Calculated properties

Calculations on Lu₃Tc deposited on amorphous ZrO₂ with r2SCAN with HSE06 band edges (remark: a learned potential made the glass; doubtful) yield a hole barrier of 4.33 eV. With r2SCAN with HSE06 band edges, we obtain for Ru₃Pt deposited on amorphous ZrO₂ (remark: a learned potential made the glass; doubtful) a hole barrier of 3.27 eV. Calculations on CuTa deposited on amorphous ZrO₂ with r2SCAN with HSE06 band edges (remark: a learned potential made the glass; doubtful) yield a hole barrier of 3.94 eV. Calculations on CoV deposited on amorphous ZrO₂ with r2SCAN with HSE06 band edges (remark: a learned potential made the glass; doubtful) yield a hole barrier of 3.80 eV.